First-principles data

With r2SCAN meta-GGA, we obtain for vanadium substituting for Si in 4H-SiC (4H polytype, quasicubic silicon site, +1 charge state) a V off-centering distance d_off of 0.04 Å.